Simulation summary

When the Co solute atom at the (0001) surface of hexagonal ruthenium (space group P6₃/mmc) (close-packed A step with fourfold microfacet, stepped (011̄9) without reconstruction (A and B steps alternate, average terrace width 10.5 Å), step-attached Co_ad, 8.1 Å of step per adatom) is calculated with PBEsol, the magnetic moment of Co is 1.5 μB.

We ran r2SCAN on an extra Ni atom in hydrogenated amorphous silicon carbonitride (SiCN:H) with 21% H (charge 0, mean over cells) (remark: the glass is a bond-switching model) and found that its Bader charge of Ni (at the transition state of migration) is 0.10 e, its net spin moment (at the transition state of migration) is 0.0 μB, its distance from Ni to its nearest atom (at the transition state of migration) is 1.86 Å and its strain energy of the glass (at the transition state of migration) is -0.62 eV.

When an O atom (neighbours Ga at 1.85 Å (which has 5 O), Ga at 1.88 Å (5 O), Ga at 1.94 Å (4 O); 2.62 Å from the defect) at an O vacancy (charge 0; the missing O was bonded to 3 Ga; nearest metals Ga at 1.5 Å, Ga at 1.6 Å, Ga at 2.1 Å, Ga at 3.3 Å and Ga at 3.4 Å) in indium gallium oxide (amorphous, 1 In per 5 Ga) is calculated with LAK ΔSCF on r2SCAN geometries (remark: not checked against measurements; a learned potential made the glass), the core-level O 1s binding-energy shift (relative to its element's mean in the defect-free film) is 0.34 eV.

We ran HSE06 on r2SCAN geometries on an In atom (bonded to 5 O; 2.45 Å from the defect) at an O vacancy (charge +2; the missing O was bonded to 4 In; nearest metals In at 2.1 Å, In at 2.2 Å, In at 2.5 Å, In at 2.7 Å and In at 3.0 Å) in a-In–Ga–Zn–O with cation ratio In:Ga:Zn = 10:1:1 (remark: such values missed their lab check, which had only other elements; a learned potential made the glass; includes a lasting rearrangement of the glass) and found that its quadrupole coupling C_Q of ¹¹⁵In is 280 MHz.

When the etch step (*Ge)Si(OH)3 + HCl(g) → *GeH + SiCl(OH)3(g) (HCl breaking the last Si-Ge back bond) on Ge(111) with a single hydrogen atom chemisorbed on each first-layer germanium atom (A_cell = 1.25 nm²) is calculated with r2SCAN+rVV10 (remark: this method missed its lab check on barriers), the activation barrier (from the adsorbed state) is 1.13 eV, the transition-state energy (relative to the separated reactants) is 0.75 eV and the reverse barrier (from the adsorbed products) is 1.65 eV.

We ran rev-vdW-DF2 on the fragmentation of surface-bound SiBrN(CH₃)₂ into surface-bound N(CH₃)₂ and SiBr on the Si-terminated (021) plane of C49-type TiSi₂ (a shortest, b longest) (remark: not checked against measurements) and found that its reaction energy (each species adsorbed separately) is -0.42 eV.

When the recoil ejection of F from the surface of rearranged form of amorphous HfO2 with F (kick along the outward normal to the F atom, which has 2 F-Hf bonds to the surface and lies 1.66 Å below the highest atom, 1.19 nm² cell at 0 K, one trajectory after a recoil of 10.02 eV) is calculated with r2SCAN molecular dynamics (remark: a learned potential made the glass), the rise of the F (at 55.55 fs) is 3.55 Å and the rise of the F (at 68.13 fs) is 4.08 Å.

When Al(CH3)3 adsorbed on Al-terminated RuAl(100) precovered with 13.0 F per nm² (1.07 nm² cell) is calculated with rev-vdW-DF2 (remark: the surface itself rearranges; the layer rearranges into a higher form than its reference, and a lower one may exist), the shortest bond from adsorbate C to surface Al is 2.05 Å and the longest Al-C bond length within the adsorbate is 2.52 Å.

When the second transition state in the aqueous cleavage of the Si-O bond of SiF3-OTi(OH)3 (a cluster model of a silicate of Ti) by H3PO4 (3 further explicit waters, etchant at 1 mol/L, associative path; at this point: 2 H transfers) is calculated with B3LYP-D4/C-PCM, the Si-O distance (bond to the leaving group) is 1.686 Å and the magnitude of the imaginary frequency is 672 cm-1.

When an O vacancy near the interface of orthorhombic HfO2(100) on amorphous Al2O3 (2.8 Å into the orthorhombic HfO2 from interface 2, at a site bonded to 4 Hf) is calculated with HSE06 (remark: one site in one model; a nearby site is lower; a lower state of another sort isn't counted; this method missed its lab check), the transition level above valence band of orthorhombic HfO2 (+2/0) is 3.75 eV, the transition level below conduction band of orthorhombic HfO2 (+2/0) is 2.28 eV, the transition level above valence band of amorphous Al2O3 (+2/0) is 3.22 eV and the transition level below conduction band of amorphous Al2O3 (+2/0) is 2.21 eV.

When InGaZnO4 (R3m) with V on 11.1% of the Zn sites (1.4×10²¹ cm⁻³) (crystal with Ga and Zn in separate layers, periodic array of neutral dopants, at the undoped r2SCAN lattice, no spin-orbit coupling) is calculated with LAK on r2SCAN geometries (remark: not checked against measurements), the mean energy of the lowest majority-spin V d level in the conduction band (above the valence band edge) is 4.30 eV, the bottom of the lowest majority-spin V d level in the conduction band (above the valence band edge) is 4.07 eV, the top of the lowest majority-spin V d level in the conduction band (above the valence band edge) is 4.43 eV, the filling of the lowest majority-spin V d level in the conduction band is 0.0 % and the share on V of the lowest majority-spin V d level in the conduction band is 70 %.

We ran RPBE on diffusion of the pair of substitutional S and a vacancy on Ni sites along the coincidence interface of NiAl(110) with Ru(0001) (8:15 coincidence cell, rotation angle 30°, Ru strained by -0.2% and -2.2%) (remark: the same calculation in r2SCAN missed its lab check; an idealized interface) and found that its segregation energy from the same defect in bulk NiAl (negative if bound) is -2.09 eV.